{"formula": "Pbca-phase Hf0.5Zr0.5O2:V (V on 12.5% of cation sites) with compensating cation vacancies on 3.12% of cation sites", "case": "unstressed, disorder represented by a single Zr14Hf13V4O64 quasirandom cell", "xc": "DFT-PBEsol", "remark": "not checked against measurements", "smallest pseudocubic lattice constant [Å]": 4.954, "intermediate-length cell edge in the pseudocubic setting [Å]": 5.051, "longest pseudocubic lattice parameter [Å]": 5.208}
{"formula": "NH* + * → H* + N* on Ru(10-11), with * a surface site", "xc": "rev-vdW-DF2", "remark": "not checked against measurements", "surface reaction energy ΔE, each adsorbate in its own cell [eV]": -0.03}
{"formula": "InGaZnO4 (amorphous, quench rate = 270 K/ps)", "case": "O atom (bonded to 3 In at 2.06 to 2.17 Å), quenched sample no. 5, free of defects", "xc": "DFT (r2SCAN)", "remark": "such values missed their lab check; a learned potential made the glass", "oxygen-17 quadrupolar coupling C_Q [MHz]": 6.16, "asymmetry ηQ of the quadrupole coupling tensor": 0.37}
{"formula": "trimethyl(pyrrolidino)silane adsorbed on bare TiN(100)", "case": "coverage 0.86 per nm², intact", "xc": "rev-vdW-DF2", "shortest N_ads–Ti_surf bond distance [Å]": 2.67}
{"formula": "BO/C54-TiSi2(111) (Si-terminated)", "xc": "rev-vdW-DF2", "smallest bond length between B of the adsorbate and Ti of the surface [Å]": 2.27, "smallest bond length between B of the adsorbate and Si of the surface [Å]": 2.29, "B–O bond length in the adsorbate [Å]": 1.24}
{"formula": "antipolar Pbca phase of HfO2 with Ca substituted on 3.12% of the cation sites and 1.56% of the O sites vacant for charge compensation", "case": "epitaxially strained to the (111) plane of the polar phase at +1% biaxial strain, in its own lowest-energy orientation, single Hf31CaO63 SQS", "xc": "HSE06 on r²SCAN+rVV10 geometries", "remark": "not checked against measurements", "HOMO energy relative to the polar Pca2_1 film, anion-aligned [eV]": -0.08, "conduction-band offset relative to the polar Pca21 film (anion-aligned) [eV]": 0.29}
{"formula": "gaseous CoF2(NH2)", "case": "name: amidodifluorocobalt", "xc": "ωB97M-V//ωB97X-D3(BJ)", "remark": "a structure keeps a stray imaginary mode", "ΔE for anion relaxation from the neutral equilibrium structure [eV]": -0.38}
{"formula": "α-In2Se3-type Ga2Se3 monolayer", "case": "in a form with sixfold metals and the middle anion centred (AbCaB), on its own relaxed lattice", "xc": "DFT (LDA)", "remark": "not checked against measurements; the gap closes away from the polar form, so it's sensitive to the k-mesh", "E − E_polar [meV per 5-atom cell]": 279.76}